DFT results

Ti3Te5 (No. 2), neutral Te vacancy (site 3 of 5), supercell size: 32 atoms by BEEF-vdW => density of states within about 0.4 eV of the Fermi energy 0.854 states/eV per atom
Sc3Rh (No. 62) by DFT-PBEsol => density of states within about 0.4 eV of the Fermi energy 1.039 states/eV per atom
TaNb2WS8 (No. 160) by GFN1-xTB (tight binding) (remark: doubtful: it relaxed to a cell whose proportions differ from the given one's by over 8%) => density of states within about 0.4 eV of the Fermi energy 0.682 states/eV per atom
La5Zn3 (P4/mmm) by DFT-r2SCAN => density of states within about 0.4 eV of the Fermi energy 1.035 states/eV per atom
PdCuP2O7 (No. 5) by BEEF-vdW (remark: not the ground state) => density of states within about 0.4 eV of the Fermi energy 0.518 states/eV per atom, degree of spin polarisation around EF -6.68 %, max. atomic spin moment ms 0.658 μB
Ba2TiMnSe6 (No. 164) by TM => density of states within about 0.4 eV of the Fermi energy 0.367 states/eV per atom, degree of spin polarisation around EF 0.34 %, max. atomic spin moment ms 2.727 μB
Heusler LiNi2Ge (No. 225), neutral antisite Ni on the Ge sublattice, supercell size: 32 atoms by rev-vdW-DF2 => density of states within about 0.4 eV of the Fermi energy 0.659 states/eV per atom
beta-ZrSi, In replacing Zr, 1/12 substitution by DFT (LDA) => density of states within about 0.4 eV of the Fermi energy 0.422 states/eV per atom
SrAgSi (No. 194), Ga replacing Si, 1/8 substitution by DFT-r2SCAN => density of states within about 0.4 eV of the Fermi energy 0.672 states/eV per atom
MnGa2SbO8 (No. 65), Zn replacing Ga, 1/4 substitution by r2SCAN+rVV10 => density of states within about 0.4 eV of the Fermi energy 0.369 states/eV per atom, degree of spin polarisation around EF 69.32 %, total spin moment per cell 3.018 μB, max. atomic spin moment ms 2.362 μB
Ti2NiZn5 (No. 139), neutral antisite Ni on the Ti sublattice, supercell size: 32 atoms by r2SCAN+rVV10 => density of states within about 0.4 eV of the Fermi energy 0.475 states/eV per atom, degree of spin polarisation around EF 0.21 %, total spin moment per cell 7.04 μB, max. atomic spin moment ms 0.823 μB
Hf3ZrPd2 (No. 99) by DFT-r2SCAN => density of states within about 0.4 eV of the Fermi energy 0.639 states/eV per atom
Y3RhSi3 (No. 2) by HISS => density of states within about 0.4 eV of the Fermi energy 0.411 states/eV per atom
PbSn2HgTe4 (Pmmm) by DFT (LDA) (remark: doubtful) => density of states within about 0.4 eV of the Fermi energy 0.241 states/eV per atom
Ti6Rh7Al16 (No. 225), Mn replacing Ti, 1/6 substitution by optB88-vdW => density of states within about 0.4 eV of the Fermi energy 0.449 states/eV per atom
YCr2CoC (No. 123) by DFT-r2SCAN (remark: doubtful: the cell isn't fully relaxed) => density of states within about 0.4 eV of the Fermi energy 0.689 states/eV per atom, degree of spin polarisation around EF -43.38 %, max. atomic spin moment ms 2.326 μB
NiCuAl3 (No. 156), neutral Ni vacancy, supercell size: 30 atoms by vdW-DF-C09 => density of states within about 0.4 eV of the Fermi energy 0.216 states/eV per atom
Mg11YCu (No. 12) by DFT (LDA) => density of states within about 0.4 eV of the Fermi energy 0.458 states/eV per atom
W3ReSSe7 (No. 6) by DFT (LDA) => density of states within about 0.4 eV of the Fermi energy 0.268 states/eV per atom, max. atomic spin moment ms 0.000 μB
Zr3TiIn3Se8 (No. 166) by DFT (LDA) => density of states within about 0.4 eV of the Fermi energy 0.541 states/eV per atom
SrGaSi (No. 187), Al replacing Ga, 1/8 substitution by r2SCAN+SOC => density of states within about 0.4 eV of the Fermi energy 0.336 states/eV per atom
InGaNAs (No. 25), neutral Ga interstitial, supercell size: 32 atoms by HSE12s => density of states within about 0.4 eV of the Fermi energy 0.125 states/eV per atom
Ni3PdAu3In2 (No. 8) by DFT-PBEsol => density of states within about 0.4 eV of the Fermi energy 0.650 states/eV per atom, G_Hill 32.23 GPa, modulus of elasticity (Hill average) 90.82 GPa, highest zone-center phonon frequency of the computed cell 202.5 cm⁻¹, ΔH_mix relative to Pd4Au3In2 (C2/m) and Ni4Au3In2 (C2/m) 16.73 meV per atom, ν_VRH 0.409
Ti4CrCN4 (R3m) by r2SCAN+rVV10 => density of states within about 0.4 eV of the Fermi energy 0.322 states/eV per atom, degree of spin polarisation around EF -2.63 %, max. atomic spin moment ms 2.448 μB
TaW6Mo (No. 123), Nb replacing Ta, 1/4 substitution by r2SCAN+SOC => density of states within about 0.4 eV of the Fermi energy 0.370 states/eV per atom
Ru2Si (No. 12), neutral antisite Ru on the Si sublattice, supercell size: 36 atoms by DFT-r2SCAN => density of states within about 0.4 eV of the Fermi energy 0.709 states/eV per atom
Y6PdBi2 (No. 157) by DFT-PBEsol => density of states within about 0.4 eV of the Fermi energy 1.232 states/eV per atom
Zr2Pt3NiSi4 (No. 115), Pd replacing Ni, 1/4 substitution by DFT-PBEsol => density of states within about 0.4 eV of the Fermi energy 0.400 states/eV per atom
Nb6IrNi (No. 200) by WC => density of states within about 0.4 eV of the Fermi energy 0.901 states/eV per atom
MgSc3Au2 (No. 26), Sn replacing Mg, 1/4 substitution by DFT (LDA) => density of states within about 0.4 eV of the Fermi energy 0.734 states/eV per atom
Fe3B (No. 62) by DFT-r2SCAN => density of states within about 0.4 eV of the Fermi energy 0.469 states/eV per atom, degree of spin polarisation around EF -38.70 %, max. atomic spin moment ms 2.736 μB
Ga2Al4N3As3 (No. 156), Si replacing As (next to 1 Al and 3 Ga), 1/9 substitution by DFT-PBEsol => density of states within about 0.4 eV of the Fermi energy 0.131 states/eV per atom